{"compound": "HfO₈Ti₂V", "space_group": "Pm, no. 6", "method": "r2SCAN meta-GGA", "remark": "doubtful", "electron band mass [mₑ]": 3.09}
{"compound": "BiGe₂SbTe₅", "space_group": "P3m1, no. 156", "method": "rev-vdW-DF2", "heat of formation [eV per atom]": -0.14}
{"compound": "Ge₂SbScTe₅", "space_group": "P3m1, no. 156", "system": "-2% biaxial strain in the (0001) plane", "method": "rev-vdW-DF2", "E_strain [meV/atom]": 6.313, "direction-averaged in-plane stress σ_ip (positive for tension) [GPa]": -1.750}
{"compound": "matlockite (ClFPb)", "system": "+3% biaxial strain in the (001) plane", "method": "GLLB-SC", "electron band mass [mₑ]": 0.51}
{"compound": "Fe7Pt8Co", "space_group": "Cmmm", "method": "AM05", "remark": "doubtful: it includes the strain energy of another functional's geometry", "heat of formation [eV per atom]": -0.19}
{"compound": "Co₄NiSi₁₀", "space_group": "C2/m, no. 12", "system": "-3.6% uniaxial strain along [010]", "method": "DFT (PBE)", "longest center-to-vertex distance in the Ni coordination polyhedron [Å]": 2.357, "⟨ε_⊥⟩ [%]": 1.316}
{"compound": "Ca2NH", "space_group": "P-6m2", "system": "at 6 GPa", "method": "r2SCAN meta-GGA", "unit-cell parameter a [Å]": 4.017, "unit-cell parameter c [Å]": 4.705, "ρ [g/cm³]": 2.404, "mean nearest-neighbour (NN) spacing [Å]": 2.319, "N-site bond length averaged over the 5 nearest neighbours [Å]": 2.333}
{"compound": "In₃N₆Sc₂Y", "space_group": "Cm, no. 8", "system": "+2.4% biaxial strain in the (001) plane", "method": "DFT (PBE)", "unit-cell parameter a [Å]": 17.43, "b [Å]": 3.408, "unit-cell parameter c [Å]": 5.696, "ρ [g/cm³]": 6.386, "mean nearest-neighbour (NN) spacing [Å]": 2.273, "shortest center-to-vertex distance in the In coordination polyhedron [Å]": 2.257}
{"compound": "CuMgO₂", "space_group": "Cm, no. 8", "method": "vdW-DF-cx", "remark": "doubtful: it includes the strain energy of another functional's geometry", "heat of formation [eV per atom]": -1.58}
{"compound": "CSiSnZr", "space_group": "P3m1, no. 156", "method": "PET-MAD-S 1.6 (machine-learned potential)", "heat of formation [eV per atom]": 0.48}
{"compound": "AgBiS₂", "space_group": "R3̄m, no. 166", "method": "WC", "lowest zone-center optical phonon frequency (negative if imaginary) [1/cm]": 79.60}
{"compound": "Ce₃O₈Ti", "space_group": "P4/mmm, no. 123", "method": "DFT (PBE)", "average volume per atom [Å³ per atom]": 12.6}
{"compound": "TiOF", "space_group": "R-3m", "system": "-0.5% biaxial strain in the (0001) plane", "method": "SCAN", "net magnetization [Bohr magnetons per atom]": 0.33}
{"compound": "BaS₆SrZr₂", "space_group": "P6̄m2, no. 187", "method": "SCAN", "remark": "doubtful: it includes the strain energy of another functional's geometry", "heat of formation [eV per atom]": -1.99}
{"compound": "Fe₅GeO₁₄Y₃", "space_group": "P3, no. 143", "method": "PBE+U", "heat of formation [eV per atom]": -2.48}
{"compound": "L12 MnPt3", "space_group": "Pm-3m", "method": "BLYP", "theoretical VBM–CBM gap [eV]": 0.00}